Calculations on the (10$\bar{1}$0) surface plane of wurtzite cadmium telluride [No. 186] (16.2 Å film) with SevenNet-0+D3(BJ) (machine-learned potential) yield a specific surface energy of 0.31 J m⁻².
With PBE+D3(BJ), we obtain for Ta replacing Mo ($\mathrm{Ta_{Mo}}$) in hexagonal MoNbSe$_4$ [No. 187] (1 in 4) a substitutional energy of -0.55 eV.
Calculations on the (010) surface plane of orthorhombic HgCd$_2$SeTe$_2$ [No. 44] (9.2 Å film) with PBEsol+D3(BJ) (remark: doubtful: it includes the strain energy of another functional's geometry) yield a specific surface energy of 0.42 J m⁻².
With r²SCAN, we obtain for a neutral Sb vacancy in PbSb2O6-type SrSb2O6 [P-31m] (27-atom cell, from the pure elements) an E$_f$ of 13.31 eV.
Calculations on the (110) surface plane of Pt2Mo-type Ni$_2$V (10.3 Å film) with GGA-PBE yield a density of states N(E) averaged over approximately E$_F$ ± 0.2 eV of 0.986 states/eV per atom.
With PET-OMat-S (machine-learned potential), we obtain for a neutral N self-interstitial in In4AlGaN6 [Cm] (vs. pure elements, 36 atoms/cell) an E$_f$ of 2.75 eV.
With PBEsol+D3(BJ), we obtain for a 2D form of 1T-tin diselenide (1 layer) an EA of 5.26 eV. In experiments on SnSe2 (P-3m1), the electron affinity is 5.18 eV (n-type).
Calculations on Pd replacing Ag ($\mathrm{Pd_{Ag}}$) (site 2 of 3) in trigonal Ag$_5$Au [No. 164] (1 in 20) with GGA-PBE (remark: doubtful: it includes the strain energy of another functional's geometry) yield a substitutional energy of -0.22 eV.
With GGA-PBEsol, we obtain for the (11-20) surface of wurtzite GaAs [P63mc] (4.0 Å film) a valence band maximum below the vacuum level of 5.53 eV. As measured, GaAs (F-43m) has an ionisation energy of 5.4 eV.
With PET-OMAD-S (machine-learned potential), we obtain for CsKPdCl4 [Imma] an isotropic shear modulus μ (Hill approximation) of 7.11 GPa, a VRH Young's modulus of 17.81 GPa, a highest Gamma-point phonon wavenumber of the calculated cell of 329.1 cm^-1, an enthalpy of mixing ΔH$_{mix}$ from the P4/mmm end members Cs$_2$PdCl$_4$ and K$_2$PdCl$_4$ of 8.156 meV atom⁻¹, a ν$_H$ of 0.252 and a longitudinal wave velocity of the polycrystalline aggregate of 2.640 km s⁻¹.
Calculations on the (100) surface plane of monoclinic WGeSi [No. 12] (4.0 Å film) with GGA-PBEsol yield an average nearest-neighbor distance of 2.540 Å, a slab thickness between the outermost nuclei of 3.100 Å and a closest atom–atom distance of 2.522 Å.
Calculations on a neutral Ga vacancy defect ($\mathrm{Vac_{Ga}}$) (next to 2 As and 2 P) in tetragonal Ga$_3$P$_2$As [No. 119] (30-atom cell, from the pure elements) with PET-OMat-S (machine-learned potential) yield an E$_f$ of 3.50 eV.